First-principles data

- missing As atom near the interface of Al₂O₃ on In₀.₅Ga₀.₅As(001) terminated by cations, 7.9 Å from interface 1 toward the In₀.₅Ga₀.₅As bulk, top cation-terminated (001) In₀.₅Ga₀.₅As/Al₂O₃ boundary, bonds to 2 Ga + 2 In: TASK (remark: one site in one model; shallow levels aren't counted) most stable defect charge state with the Fermi energy at the valence-band maximum of In₀.₅Ga₀.₅As 1 e, lowest-energy charge state with the Fermi level at the In₀.₅Ga₀.₅As CBM -1 e